DFT results

PbZr31O64 [P-42m]; DFT (r2SCAN); net spin moment: 0.00 μB/atom
YFe2Co5B2 [Cmmm, #65]; DFT (r2SCAN) (remark: the magnetic order is undecided); net spin moment: 0.00 μB/atom